First-principles data

Crystal	Symmetry	Functional	Result
V<sub>12</sub>O<sub>13</sub>	R-3, No. 148	r2SCAN	mass density 5.34 g/cc; E<sub>compound</sub> − E<sub>competing</sub> phases 21 meV per atom; cohesive energy 6.05 eV atom⁻¹
ScZr<sub>7</sub>Al<sub>6</sub>	P-6m2, No. 187	r2SCAN	mass density 5.07 g/cc; E<sub>compound</sub> − E<sub>competing</sub> phases 4 meV per atom; cohesive energy 5.17 eV atom⁻¹; DOS(E<sub>F</sub>) 0.49 per eV per atom
CsSc<sub>4</sub>SnO<sub>2</sub>Te<sub>2</sub>	P-3m1, No. 164	r2SCAN	mass density 5.68 g/cc; E<sub>compound</sub> − E<sub>competing</sub> phases 490 meV per atom; cohesive energy 4.60 eV atom⁻¹; DOS(E<sub>F</sub>) 0.59 per eV per atom
LaNiCu	Pnma	r2SCAN	mass density 7.77 g/cc; E<sub>compound</sub> − E<sub>competing</sub> phases 34 meV per atom; cohesive energy 4.36 eV atom⁻¹; DOS(E<sub>F</sub>) 0.55 per eV per atom